LaP2 (Fm-3m); MACE-MPA-0 (machine-learned potential); E_f -0.32 eV/atom
Rb3RhH6 (Fm-3m); mBEEF; E_f -0.39 eV/atom
LiMgPtPb (F-43m); AM05; E_f -0.46 eV/atom
Rh3Al3Si (R-3m); DFT (r2SCAN); E_f -0.85 eV/atom